Computed values

| Crystal | Space group | Case | Theory | Result |
|---|---|---|---|---|
| CaMnTe₂ | C2/m | -1.5% strain applied along the [010] axis | revPBE | largest spin moment on one atom 4.538 μB |
| MgHgS10 | C2/m | - | PBE+D3(BJ) | volume 22.0 Å³/atom |